Simulation summary

* adsorbate-free Mo (110) facet, surface Mo atom (bonded to 10 Mo, and to 2 C and Hf of the adsorbate; 0.3 Å above the adsorbate-free surface's top heavy atom) beside intact adsorbed HfCp(NMe2)3, surface coverage 0.89 nm⁻²: PBEsol ΔSCF on r²SCAN+rVV10 geometries (remark: its lab check passed, but had no case like this; partly dissociated, with a bond stretched by over 18%) Mo 3d5/2 core-level binding energy relative to E_F (calibrated against one experimental peak) 228.01 eV, Mo 3d5/2 binding energy shift relative to the substrate peak 0.11 eV